First-principles data

- La(SeO3)F (space group P-1): r2SCAN strongest IR peak position 646 cm^-1, IIR of the strongest band 994 km/mol, sum of IR intensities 3604 km/mol, highest longitudinal-optic (LO) polar mode frequency 878 cm^-1
- KBS2 (space group R-3c): r2SCAN strongest IR peak position 881 cm^-1, IIR of the strongest band 1079 km/mol, sum of IR intensities 1417 km/mol, highest longitudinal-optic (LO) polar mode frequency 930 cm^-1
- KNaV2O6 (space group C2/c): r2SCAN strongest IR peak position 665 cm^-1, IIR of the strongest band 3276 km/mol, sum of IR intensities 6793 km/mol, highest longitudinal-optic (LO) polar mode frequency 1018 cm^-1
- YBiO2S (space group P3m1): r2SCAN strongest IR peak position 314 cm^-1, IIR of the strongest band 1899 km/mol, sum of IR intensities 5176 km/mol, highest longitudinal-optic (LO) polar mode frequency 531 cm^-1
- cinnabar (HgS) (space group P3_221): r2SCAN+rVV10 and r2SCAN strongest IR peak position 110 cm^-1, IIR of the strongest band 127 km/mol, sum of IR intensities 455 km/mol, highest longitudinal-optic (LO) polar mode frequency 358 cm^-1
- BaZnS2 (space group Pnma): r2SCAN+rVV10 and r2SCAN strongest IR peak position 212 cm^-1, IIR of the strongest band 344 km/mol, sum of IR intensities 1455 km/mol, highest longitudinal-optic (LO) polar mode frequency 388 cm^-1
- LiSbS2 (space group R-3): r2SCAN strongest IR peak position 193 cm^-1, IIR of the strongest band 931 km/mol, sum of IR intensities 2279 km/mol, highest longitudinal-optic (LO) polar mode frequency 369 cm^-1
- monoclinic Gd2MoO6: PBEsol+U strongest IR peak position 690 cm^-1, IIR of the strongest band 1313 km/mol, sum of IR intensities 9054 km/mol, highest longitudinal-optic (LO) polar mode frequency 857 cm^-1